Calculated properties

Q: What does DD-PBE0 on HSE06 geometries give for a defect pair of In incorporated on the Ga sublattice and F incorporated on the N sublattice in gallium mononitride (GaN) (charge +1, spin 1/2, about Cs symmetry, nucleus: Ga with 3 N at 1.90 to 1.91 Å and 1 F at 2.10 Å, 3.33 Å from the atom with the most spin, mean of 2 alike) (remark: this charge is never the stable one; the isotropic part lacks core polarization)?
A: The isotropic ⁶⁹Ga hyperfine coupling a is 48.7 MHz and the axial ⁶⁹Ga hyperfine coupling b (A∥ = a + 2b) is 11.0 MHz.

Task: estimate the rev-vdW-DF2 result for the reaction HI* → H* + I* on Rh(111) precovered with 9.9 CO per nm² (1.01 nm² cell) (remark: this method missed its lab check on clean surfaces' barriers).
Answer: reverse activation barrier from the separately adsorbed products 1.57 eV

Q: What does HSE06 give for Ir on Hf's site in monoclinic HfO2 (P21/c) (charge +2, spin 3/2, about C1 symmetry, nucleus: O with 1 Ir at 1.93 Å and 2 Hf at 2.13 Å, 1.93 Å from the atom with the most spin) (remark: the ground state is unsure)?
A: The net p spin on the atom (in its PAW sphere) is 0.099 electrons.

Q: What does PBEsol on rescaled r²SCAN geometries (VASP) give for interstitial Li at the intrinsic stacking fault on (111) in AlP (F-43m) (charge +1, relative to its lowest site in the bulk on the polar fault's lower-energy side) (remark: not checked against measurements; uncertain by about 0.005 eV from the potential step across the fault)?
A: The site energy (1.7 Å from the fault's middle towards the cation face, beside 3 P and 3 Al) is 0.058 eV and the site energy (5.1 Å from the fault's middle towards the cation face, beside 4 P) is -0.001 eV.

Q: What does TASK give for the oxygen vacancy near the interface between Al2O3 and In-terminated InP(001) (1.1 Å into the amorphous Al2O3 from interface 1, the upper cation-terminated (001) face of InP against Al2O3, at a site bonded to 2 Al + 1 In) (remark: one site in one model; the same calculation in HSE06 missed its lab check)?
A: The transition level above valence band of InP (+1/0) is 1.23 eV.

Q: What does r2SCAN give for Sb on Ga's site in zinc-blende GaAs (F-43m) (in its lowest form at each charge)?
A: The isotropic principal value of the elastic dipole (positive if it expands the crystal) (charge 0) is 9.9 eV.

Task: estimate the LAK with a full core hole on r²SCAN geometries result for an O atom (neighbours Ga at 1.85 Å (which has 4 O), Zn at 1.93 Å (4 O), Zn at 2.09 Å (3 O), Zn at 2.13 Å (3 O); 3.22 Å from the defect) at an O vacancy (charge 0; the missing O was bonded to 1 Ga and 3 Zn; nearest metals Zn at 1.5 Å, Zn at 1.6 Å, Zn at 1.9 Å, Ga at 1.9 Å and Zn at 3.7 Å) in amorphous GaZnO_x (Ga/Zn = 1/1) (1 eV broadening, energy scale calibrated to ZnO's measured peak) (remark: not checked against measurements; a learned potential made the glass).
Answer: peak cross-section of the O K-edge absorption (1st of 3 peaks) 0.84 Mb, peak cross-section of the O K-edge absorption (2nd of 3 peaks) 1.08 Mb and peak cross-section of the O K-edge absorption (3rd of 3 peaks) 0.52 Mb

Q: What does HSE06-D3(BJ)//r²SCAN+rVV10 give for the etch step Cl(g) → Cl (on its neighbour Si), with the surface's Si-Si parted (the first reaction of Cl• near the C-Si back bond of (*Si)2CCl2; once the site has reacted with 1 Cl2; C in place of the reacting Si atom) on Si(100)-(2×1), with one Cl on each dimer atom (1.18 nm² cell) (remark: not checked against measurements; includes the strain of a crowded layer; the path was followed in a higher electronic state; without the halogen atom's spin-orbit coupling)?
A: The reaction energy (from the separated reactants to the product) is -1.59 eV.

Task: estimate the transition-state theory on RPBE with r²SCAN+rVV10's prefactor result for an isolated molybdenum adatom on the (111) surface of aluminum subjected to 3% tensile biaxial strain (remark: not checked against measurements; functionals disagree on its spin; the prefactor is assumed, and may be tenfold off).
Answer: rate per path of exchange with a surface atom (25 °C) 1.7e+11 s⁻¹ and rate per path of exchange with a surface atom (100 °C) 3.8e+11 s⁻¹

Q: What does transition-state theory on RPBE//r²SCAN+rVV10 give for the etch step CF4(g) → CF3 (on 1 Ag) + F (on 3 Ag) (CF4 breaking its C-F bond) on clean Ag(111) (1.15 nm² cell) (remark: not checked against measurements)?
A: The log10 of the rate of crossing the barrier in s⁻¹ (from the gas at 1 Torr, per free site, 25 °C) is -33.5, the log10 of the rate of crossing the barrier in s⁻¹ (from the gas at 1 Torr, per free site, 250 °C) is -17.2 and the log10 of the rate of crossing the barrier in s⁻¹ (from the gas at 1 Torr, per free site, 600 °C) is -8.3.

Q: What does harmonic transition-state theory on rev-vdW-DF2 give for the reaction C2* → 2 C* on Al/Cu-terminated θ-CuAl2(101) (remark: this method missed its lab check on barriers; the surface itself rearranges)?
A: The log10 of the forward rate constant in s⁻¹ (200 °C) is -3.0, the log10 of the forward rate constant in s⁻¹ (300 °C) is -0.2, the log10 of the forward rate constant in s⁻¹ (400 °C) is 1.7 and the log10 of the backward rate constant in s⁻¹ (300 °C, per site at unit coverages) is 1.6.

Q: What does optB88-vdW//rev-vdW-DF2 give for Hf(CH3)2Cp2 adsorbed on Si-terminated HfSi(210) (axes b < c < a) (remark: the same calculation in rev-vdW-DF2 missed its lab check on binding energies)?
A: The harmonic free energy of adsorption at 10 Pa (200 °C) is 0.05 eV, the harmonic free energy of adsorption at 10 Pa (300 °C) is 0.33 eV and the harmonic free energy of adsorption at 10 Pa (400 °C) is 0.62 eV.

Task: estimate the r2SCAN result for C_P at the Ga core of the 30° Shockley partial dislocation in gallium monophosphide (GaP) (F-43m) (Burgers vector 1/6⟨112⟩, line along ⟨110⟩, glide plane (111), core structure: glide set, with its core atoms paired along the line, one defect per 15.4 Å of line).
Answer: distance from C to its nearest atom (in the bulk, charge -1) 2.03 Å and Löwdin charge of C (in the bulk, charge -1) -0.76 e

Task: estimate the HSE06 on r²SCAN geometries result for an In atom (bonded to 5 O; 2.57 Å from the defect) at interstitial H (charge -1; as H on metal; nearest metals In at 1.8 Å, Zn at 1.9 Å, Ga at 2.3 Å, In at 2.6 Å and In at 3.5 Å) in amorphous 2:3:1 indium-gallium-zinc oxide (remark: such values missed their lab check, which had only other elements; a learned potential made the glass; usually not the lowest form at this charge; includes a lasting rearrangement of the glass).
Answer: quadrupole coupling C_Q of ¹¹⁵In 180 MHz

Q: What does harmonic transition-state theory on RPBE//rev-vdW-DF2 give for the reaction Ni(dmap)2* → Ni(CH3N(CH3)CHCH(CH3)O)(dmap)* + H* on Ni/Si-terminated NiSi(111) precovered with 2.6 N(CH3)2 per nm² (1.54 nm² cell, dmap: 1-dimethylamino-2-propoxide) (remark: the layer rearranges into a higher form than its reference, and a lower one may exist; any barrier to entering the layer is left out; may be too fast, as any rise to the separated fragments isn't counted)?
A: The log10 of the reaction probability per collision from the gas (300 °C, if the layer doesn't block it) is -29.9.

Task: estimate the r2SCAN result for interstitial As in Ga3AlP4 (P-43m) (an ordered alloy) (remark: the guest may have taken a host atom's site).
Answer: Bader charge of the As atom (defect charge +1) -0.81 e

Q: What does HSE06 on r²SCAN geometries give for a Ga atom (bonded to 4 O at 1.82 to 1.93 Å) in amorphous InGaO_x (In/Ga = 1/1) (defect-free, quenched sample 6) (remark: such values missed their lab check; a learned potential made the glass)?
A: The quadrupole coupling C_Q of ⁷¹Ga is 19.7 MHz.

Task: estimate the LAK on r²SCAN geometries result for an O atom (bonded to 1 In, 1 Ga and 2 Zn; 2.65 Å from the defect) at interstitial H (charge -1; as a hydroxyl; nearest metals Ga at 2.3 Å, Ga at 2.4 Å, In at 2.8 Å, In at 2.8 Å and Zn at 2.9 Å) in amorphous 1:1:2 indium-gallium-zinc oxide (remark: such values missed their lab check; a learned potential made the glass; it may ionize in a larger cell; metals trap two of the electrons, and in HSE06 such forms are almost never as stable as charge +1; includes a lasting rearrangement of the glass).
Answer: quadrupole coupling C_Q of ¹⁷O -2.18 MHz

Task: estimate the HSE06-D3(BJ)//r²SCAN+rVV10 result for the reaction N-H* + B(OiPr)3 → N-B(OiPr)2* + iPrOH (first ligand exchange) on β-phase Si3N4(0001) at coverages of 6.0 NH2 nm⁻² and 6.0 NH nm⁻² (1.50 nm² cell) (remark: not checked against measurements).
Answer: adsorption energy before reaction (negative if bound) -0.82 eV, reaction energy (from the separated reactants to the separated products) -0.16 eV, reaction energy (from the separated reactants to the adsorbed products, before desorption) -0.59 eV and desorption energy of the gaseous product 0.43 eV

Task: estimate the RPBE result for elemental ruthenium (Ru) (Fm-3m) (in shear on (111) along [-1-12], other stresses relaxed).
Answer: true shear stress (at 1.4% shear strain) 1.96 GPa, true shear stress (at 3.5% shear strain) 4.93 GPa and true shear stress (at 7% shear strain) 10.3 GPa

Q: What does CCSD(T)//ωB97X-D3(BJ) give for the gas-phase electron-impact dissociative ionization e + WOCl4(OH2) → WOCl4⁺ + H2O + 2e (remark: not checked against measurements; some of this molecule's thresholds have a large triples correction)?
A: The thermochemical threshold energy at 0 K is 11.01 eV.

Task: estimate the HSE06 on r²SCAN geometries result for an O vacancy with one H 2.3 Å away (charge 0; as H on metal; the missing O was bonded to 4 In; the metals nearest to the vacant site are In at 1.9 Å, In at 2.3 Å, In at 2.6 Å, In at 2.8 Å and In at 3.5 Å) in amorphous 2:1:1 indium-gallium-zinc oxide (remark: not checked against measurements; a learned potential made the glass; this form is never the stable one in HSE06).
Answer: standard deviation of the whole ESR pattern from In, Ga and H hyperfine splittings 352.6 mT, standard deviation of the whole ESR pattern from In, Ga and H hyperfine splittings (without the nucleus that adds most) 35.2 mT and participation ratio of the spin (as a share of a cell of about 170 atoms) 0.034

Q: What does optB86b-vdW on r²SCAN geometries give for Au diffusing interstitially in Nb4N3 (I4/mmm) (remark: not checked against measurements)?
A: The migration barrier (within the (001) plane) is 3.55 eV, the upper bound on the migration barrier (in all three dimensions) is 4.25 eV and the solution energy at the highest saddle (against bulk Au) is 8.51 eV.

Task: estimate the harmonic transition-state theory on rev-vdW-DF2 result for the reaction cyclo[C(CH3)CH2CH2CHCH]* → MeCpH* + H* on Al-terminated D023-ZrAl3(110) (MeCpH: 1-methylcyclopentadiene) (remark: this method missed its lab check on barriers).
Answer: log10 of the forward rate constant in s⁻¹ (200 °C) 2.4, log10 of the forward rate constant in s⁻¹ (300 °C) 4.3, log10 of the forward rate constant in s⁻¹ (400 °C) 5.7 and log10 of the backward rate constant in s⁻¹ (300 °C, per site at unit coverages) 6.1